Simulation summary

transition-state theory on RPBE with PBEsol's prefactor run on individual Pt adatom at the Pd(111) B-step with triangular microfacets (remark: the same calculation in r2SCAN+rVV10 missed its lab check on barriers; the adatom is metastable, as it's lower once it enters or rearranges the surface; the slab's magnetism may be an artefact) finished: Γ_edge per path for hops along the step foot at 25 °C = 580 s⁻¹, Γ_edge per path for hops along the step foot at 100 °C = 48000 s⁻¹, Γ_edge per path for hops along the step foot at 250 °C = 7.2e+06 s⁻¹, Γ_edge per path for hops along the step foot at 400 °C = 1.2e+08 s⁻¹
transition-state theory on r2SCAN+rVV10 run on single Nb adatom at a close-packed step of Ir(100) (remark: this method missed its lab check on barriers) finished: Γ_edge per path for hops along the step foot at 25 °C = 0.00018 s⁻¹, Γ_edge per path for hops along the step foot at 100 °C = 0.36 s⁻¹, Γ_edge per path for hops along the step foot at 250 °C = 2100 s⁻¹, Γ_edge per path for hops along the step foot at 400 °C = 250000 s⁻¹
transition-state theory on RPBE with r2SCAN+rVV10's prefactor run on single Rh adatom at a close-packed step of Au(100) (remark: the same calculation in r2SCAN+rVV10 missed its lab check on barriers; the adatom is metastable, as it's lower once it enters or rearranges the surface; functionals disagree on its spin) finished: Γ_edge per path for hops along the step foot at 25 °C = 910 s⁻¹, Γ_edge per path for hops along the step foot at 100 °C = 79000 s⁻¹, Γ_edge per path for hops along the step foot at 250 °C = 1.3e+07 s⁻¹, Γ_edge per path for hops along the step foot at 400 °C = 2.1e+08 s⁻¹
transition-state theory on RPBE with PBEsol's prefactor run on single Ti adatom at a close-packed step of Nb(110) (remark: the same calculation in r2SCAN+rVV10 missed its lab check on barriers; functionals disagree on its spin; the slab's magnetism may be an artefact) finished: Γ_edge per path for hops along the step foot at 25 °C = 2.9e+07 s⁻¹, Γ_edge per path for hops along the step foot at 100 °C = 3e+08 s⁻¹, Γ_edge per path for hops along the step foot at 250 °C = 4.1e+09 s⁻¹, Γ_edge per path for hops along the step foot at 400 °C = 1.8e+10 s⁻¹